First-principles data

Formula	Symmetry	System	Method	Remark	Result
CsRbLi2Br4	Imm2	+2.4% shear strain between [100] and [010]	vdW-DF-C09	doubtful	orientationally averaged effective hole mass (harmonic average) 1.035 m₀
Ga2 S2 Te1	I4<sub>1</sub>md	-	TASK	-	orientationally averaged effective hole mass (harmonic average) 1.925 m₀
C<sub>8</sub>H<sub>8</sub>ClNO<sub>6</sub>	P-1	under 4 GPa	HSE06+D3	doubtful	orientationally averaged effective hole mass (harmonic average) 2.911 m₀
Be1 Mg1 Te4 Zn2	P3m1	-	r²SCAN	-	orientationally averaged effective hole mass (harmonic average) 0.363 m₀
Li4ZrS4	I-42m	-	GGA-PBEsol	-	orientationally averaged effective hole mass (harmonic average) 1.522 m₀; median optical transition energy 5.724 eV
InSeBr	P21/m	-	PBEsol+D3(BJ)	-	orientationally averaged effective hole mass (harmonic average) 1.070 m₀
CdZn2HgS4	I-4	-	GGA-PBEsol	-	orientationally averaged effective hole mass (harmonic average) 0.300 m₀
Cd3 Mg2 Se1 Te4	Cm	-	GGA-PBEsol	-	orientationally averaged effective hole mass (harmonic average) 0.261 m₀